First-principles data

Task: estimate the PBEsol result for Ca$_{2}$Cr$_{3}$O$_{8}$ in C2/m, #12.
Answer: V/N 11.5 Å^3/atom